crystal	case	method	remark	(2+/+) charge transition level above the VBM [eV]	(2+/+) charge transition level below the CBM [eV]
yttrium aluminum garnet (Y$_{3}$Al$_{5}$O$_{12}$)	substitutional Br impurity at the O site	r2SCAN with HSE06 band edges	the host's gap may be too narrow; the carriers probably lie mostly on the host's atoms; this method missed its lab check	1.11	5.15